Compound, Space group, Case, Functional, Remark, "Equilibrium activation energy for diffusion by the Os vacancy mechanism, relative to its most stable site (Os-rich limit) [eV]", "Equilibrium E_a for Al-vacancy-assisted diffusion from the ground-state site, Os-rich [eV]", "Equilibrium E_a for Os-vacancy-assisted diffusion from the ground-state site, Al-rich [eV]", "Equilibrium activation energy for diffusion by the Al vacancy mechanism, relative to its most stable site (Al-rich limit) [eV]"
OsAl, "Pm-3m, #221", "solute Ni atoms, rich limits from the elemental reference phases or the onset of spontaneous vacancy formation, neglecting secondary compound phases", optB86b-vdW on r2SCAN geometries, the same calculation in r2SCAN missed its lab check; this route is in doubt, 4.14, 6.91, 3.40, 9.12